First-principles data

formula; symmetry; case; theory; remark; substitution energy [eV]
RbAlC2O6; R-3, #148; Cd atom occupying an Al lattice site (Cd_Al), 1 in 4; HSE06 hybrid DFT; doubtful: it includes the strain energy of another functional's geometry; 7.56
PdNi2Ge2; P1, #1; Au atom occupying a Pd lattice site (Au_Pd) (12-fold site), 1 in 6; DFT (PBEsol); -; 1.05
Ti3InAl2; P4/mmm, #123; vanadium atom occupying a Ti lattice site (next to 8 Al and 4 Ti), 1 in 12; r2SCAN meta-GGA; -; 0.50
Pb5S2Te3; C2/m, #12; As atom occupying a Te lattice site (As_Te) (site 1 of 2), 1 in 9; r²SCAN+SOC; doubtful: it includes the strain energy of another functional's geometry; 1.28
TiFe3C; Pm-3m, #221; W atom occupying a Ti lattice site (W_Ti), 1 in 8; r²SCAN+rVV10; -; 1.75
Bi3InSe6; P2_1/m, #11; Br atom occupying a Se lattice site (Br_Se) (site 2 of 6), 1 in 24; r2SCAN meta-GGA; doubtful; -0.40
TeSe2; -; Ta atom occupying a Te lattice site (Ta_Te) in a sheet, 1 in 16; SCAN+rVV10; doubtful: it includes the strain energy of another functional's geometry; -2.10
La7Bi3N2; I4/mmm; In substituting for Bi (9-fold site), 1 in 6; r2SCAN meta-GGA; -; 1.11
MoCu; P4/mmm, #123; vanadium atom occupying a Mo lattice site, 1 in 16; mBEEF; doubtful: it includes the strain energy of another functional's geometry; -0.35
trirutile MgBi2O6; -; W atom occupying a Bi lattice site (W_Bi), 1 in 8; r2SCAN meta-GGA; -; -5.62
RuSn2; I4/mcm; W substituting for Sn, 1 in 16; HSE06 hybrid DFT; -; 1.89
Cu3Sn; P6_3/mmc, #194; In atom occupying a Cu lattice site (In_Cu), 1 in 18; DFT (PBEsol); -; 0.98
NbMoCr4; F-43m, #216; vanadium atom occupying a Mo lattice site, 1 in 4; GAM; -; -0.10
Zr4AuAs; P4/mcc, #124; Sc atom occupying a Zr lattice site (Sc_Zr), 1 in 16; HSE06 hybrid DFT; -; 0.07
wolframite-type ScTaO4; -; Al atom occupying a Ta lattice site (Al_Ta), 1 in 4; HSE06 hybrid DFT; -; 5.79
Nb5Si3; Fmmm, #69; Pt atom occupying a Nb lattice site (Pt_Nb) (11-fold site), 1 in 20; TM; doubtful: it includes the strain energy of another functional's geometry; 1.34